Computed values

When cleavage along a (10-10) plane doped with Mn at Al sites in AlN in P6₃mc, hexagonal (WZ phase, Mn coverage of the plane 1.62 nm⁻² = 1 per 4 primitive surface cells, cell charge q = 0, interlayer distance at the cut 1.79 Å, both surfaces Al–N terminated) is calculated with HSE06 on r²SCAN geometries (remark: not checked against measurements; may depend on the slab's thickness), the change in the relaxed work of separation per Mn atom (its segregation energy from the crystal to the new surface, negative if it embrittles) is -1.37 eV, the relative change in the relaxed work of separation (from the pure crystal's) is -7.6 % and the relaxed work of separation (both faces together) is 4.32 J/m².